rev-vdW-DF2 predicts that the reaction Sc(Me-amd)Cp2* → Sc(Me-amd)(Cp)* + (Cp)* on Al/Sc-terminated Al3Sc(111) precovered with 10.3 Sc per nm² (2.03 nm² cell, Me-amd: N,N'-dimethylacetamidinate) (remark: this method missed its lab check on clean surfaces' barriers; the path may rise further; only an estimate, as no saddle converged) has an Ea,app (from the gas-phase reactant) of -4.09 eV.